Simulation summary

compound	system	functional	remark	(+2/0) charge transition level above the a-In2O3 VBM [eV]
an O vacancy with 2 La in place of 2 Hf beside it near the interface of amorphous HfO2 on amorphous In2O3	1.0 Å into the amorphous HfO2 from interface 1	DFT (r2SCAN)	one site in one model; the same calculation in HSE06 missed its lab check	0.55